We ran r2SCAN+rVV10 on K3Mn5Al2Ge2O18 (space group P2_1, #4) and found that its ρ_calc is 3.64 g/cm³, its formation energy with respect to competing phases is 45 meV atom⁻¹ and its cohesive energy (E_coh) is 5.17 eV atom⁻¹.
When SrCuO2 (space group P42/mmc) is calculated with r2SCAN+U, the ΔH_f is -1.95 eV atom⁻¹.
When Cu5Te2F (space group P2_1/c, #14) is calculated with r2SCAN+rVV10, the ρ_calc is 7.30 g/cm³, the formation energy with respect to competing phases is 42 meV atom⁻¹, the cohesive energy (E_coh) is 3.67 eV atom⁻¹ and the density of states at the Fermi level is 0.26 per eV per atom.
When Ni3Fe6TeO15 (space group R3c, #161) is calculated with r2SCAN+U, the ρ_calc is 5.67 g/cm³ and the formation energy with respect to competing phases is 32 meV atom⁻¹.
When LaVF7 (space group P21/c) is calculated with r2SCAN+U+rVV10, the ρ_calc is 4.95 g/cm³ and the formation energy with respect to competing phases is 26 meV atom⁻¹.
We ran r2SCAN+U on Bi2V2O7 (space group Cc, #9) and found that its maximum magnetic moment on an individual atom is 0.82 Bohr magnetons, its J_s is 0.17 T and its min(E_non-FM) − E_FM is 4 meV per magnetic atom.
We ran a test of r2SCAN+rVV10's magnetic order (no splitting calculated) on Cd4MnTeSe4 (space group I-4, #82) (remark: not an altermagnet) and found that its mean altermagnetic spin-splitting energy calculated with the HSE06 hybrid functional is 0.000 eV.
We ran r²SCAN on NdCrO3 (space group Pnma, #62) (remark: 4f moments left out) and found that its total magnetic moment per atom is 0.00 μB/atom.